Simulation summary

| Crystal | Space group | Case | Theory | Result |
|---|---|---|---|---|
| zircon-type ZrSiO₄ | - | interstitial Co atom (Coᵢ) | DD-RSH-CAM | nearest-neighbor Co-O distance (charge state +4) 1.90 angstrom; nearest-neighbor Co-O distance (charge state +3) 1.91 angstrom; nearest-neighbor Co-O distance (charge state +2) 1.94 angstrom; nearest-neighbor Co-O distance (charge state +1) 1.97 angstrom; nearest-neighbor Co-O distance (charge state -2) 2.03 angstrom |
| hexagonal La2O3 | P-3m1 | interstitial Co | HSE06 | nearest-neighbor Co-O distance (charge state -1) 1.82 angstrom; nearest-neighbor Co-O distance (charge state -3) 2.01 angstrom |